First-principles data

Compound & Symmetry & Case & Method & Strain normal to the (10-10) plane [%] \\
\hline
Al$_{4}$Zr$_{2}$C$_{5}$ & R$\bar{3}$m & ε$_{biax}$ = +1.5% in the (10$\bar{1}$0) plane & r2SCAN & -0.749 \\
Mg$_{2}$Cd$_{3}$Se$_{3}$Te$_{2}$ & R3m & ε$_{biax}$ = -3% in the (10$\bar{1}$0) plane & r2SCAN & 3.175 \\
Mg$_{2}$Sn$_{5}$S$_{5}$Se$_{2}$ & R3m & ε$_{biax}$ = -1.6% in the (10$\bar{1}$0) plane & r2SCAN & 1.510 \\
WRu$_{4}$NiAl$_{2}$ & R$\bar{3}$m & ε$_{biax}$ = +2.4% in the (10$\bar{1}$0) plane & r2SCAN & -1.739 \\